Simulation summary

compound	symmetry	system	functional	result	observed
LaRhGe<sub>2</sub>	Cmcm, no. 63	-	DFT-r2SCAN	net moment 0.0 μB per atom	-
NbReO<sub>6</sub>	P2<sub>1</sub>, no. 4	-	r²SCAN+rVV10	net moment 0.0 μB per atom	-
Pb<sub>2</sub>LaO<sub>3</sub>I	P4/nmm, no. 129	-	HSE06+D3	calculated band gap 2.4 eV	-
K<sub>2</sub>Sn<sub>2</sub>S<sub>5</sub>	C2/c, no. 15	-	HSE06+D3	calculated band gap 2.5 eV	band gap 2.36 eV (monoclinic)
ZrPt	Pmma, no. 51	-	r²SCAN+rVV10	density 13.21 g/cm³; energy above competing phases 146 meV/atom; cohesive energy 7.09 eV/atom; states at Fermi level 0.71 per eV per atom	-
Yb2Pd2Cd	P4/mbm	(310) surface	DFT-r2SCAN	surface energy 1.1 J/m²	-
negatively charged NV center with three cap-site silicon atoms in diamond strained by (+1.2%, +1.2%, 0%)	-	-	PBE spin-spin tensor	zero-field splitting D 2386 MHz; rhombic splitting E 3.62 MHz	-
RbPd<sub>2</sub>P<sub>2</sub>	P4/mmm, no. 123	-	DFT-r2SCAN	calculated band gap 0.0 eV	-